Computed values

PET-OMat-S (machine-learned potential) gives rhombohedral Tl2YCsI6 (R3) a volume per atom of 52.2 A^3/atom.
optPBE-vdW predicts that Ge3Sc2Se2Te4 (R3m) has a volume per atom of 28.4 A^3/atom.
PET-OMat-S (machine-learned potential) gives Ga2Al2PSb2As (C2) a volume per atom of 25.9 A^3/atom.
PET-OMAD-S (machine-learned potential) gives rhombohedral ordered In0.2Al0.8Sb0.2As0.8 (R3m) (-1% biaxial strain in the (11-20) plane) a volume per atom of 24.8 A^3/atom.
DFT (PBEsol) predicts that TaAgPd (Ama2) has a volume per atom of 15.9 A^3/atom.
rVV10+SOC predicts that trigonal ordered In0.25Ga0.75P0.25Sb0.75 (P3m1) (+1% uniaxial strain along [0001]) has a volume per atom of 29.8 A^3/atom.
HSE06 hybrid DFT predicts that ZrV4W (F-43m) (at 6 GPa) has a volume per atom of 14.6 A^3/atom.
HSE06 hybrid DFT gives Ga3Al2BAs6 (P3m1) (-0.8% biaxial strain in the (0001) plane) a volume per atom of 21.1 A^3/atom.
MACE-MPA-0 (machine-learned potential) predicts that tetragonal AlCo2FeC (P4/mmm) has a volume per atom of 10.4 A^3/atom.
r2SCAN-L predicts that monoclinic WCaSrBaO6 (Cm) has a volume per atom of 14.4 A^3/atom.
MACE-MPA-0 (machine-learned potential) predicts that orthorhombic ordered Sr0.5Ca0.5Y2Ag2Au (Imm2) has a volume per atom of 25.1 A^3/atom.
HSE06 hybrid DFT predicts that rhombohedral ordered Sn0.75Ge0.25Te (R3m) has a volume per atom of 31.7 A^3/atom.